Computed values

| formula | space group | system | functional | remark | E_surf [J/m2] |
|---|---|---|---|---|---|
| Ag2SiTe3 | No. 36 | (010)-oriented surface, 11.4 Å thick layer | HSE12s | doubtful: it includes the strain energy of another functional's geometry | 0.2 |
| LiVSe2 | No. 160 | (11-20)-oriented surface, 16.8 Å thick layer | PET-OMAD-S+D3(BJ) (machine-learned potential) | - | 1.6 |
| Ti3GaC | No. 127 | (101)-oriented surface, 11.8 Å thick layer | MACE-MPA-0 (machine-learned potential) | - | 2.6 |
| CaRhGa3 | No. 107 | (100)-oriented surface, 8.4 Å thick layer | HSE06 | doubtful: it includes the strain energy of another functional's geometry | 0.9 |
| RuB (ruthenium monoboride) | No. 194 | (10-10)-oriented surface, 12.3 Å thick layer | WC | doubtful: it includes the strain energy of another functional's geometry | 2.3 |
| Ti2Pd3 | Cmcm | (010) surface, 7.0 Å film | PBEsol | - | 1.8 |
| PtAg3 | No. 139 | (100)-oriented surface, 4.0 Å thick layer | r2SCAN | - | 1.2 |
| TeSe | No. 19 | (001)-oriented surface, 11.0 Å thick layer | LDA | doubtful: it includes the strain energy of another functional's geometry | 0.3 |
| Ti2VC | P63/mmc | (11-20) surface, 7.3 Å film | HSEsol | doubtful: it includes the strain energy of another functional's geometry | 2.2 |
| ordered Ta0.5Nb0.5C | No. 129 | (100)-oriented surface, 7.9 Å thick layer | MACE-MPA-0 (machine-learned potential) | - | 2.6 |
| ordered Ta0.2Nb0.8Mo | No. 123 | (110)-oriented surface, 9.0 Å thick layer | HISS | doubtful: it includes the strain energy of another functional's geometry | 3.0 |
| Cs2TeCl4Br2 | I4/mmm | (100) surface, 11.3 Å film | r²SCAN+D4 | - | 0.2 |